Computed values

K4Si2As3P (Cm) | vdW-DF3-opt1 | ΔH$_{mix}$ relative to K$_{2}$SiP$_{2}$ (Ibam) and K$_{2}$SiAs$_{2}$ (Ibam) 1.457 meV atom⁻¹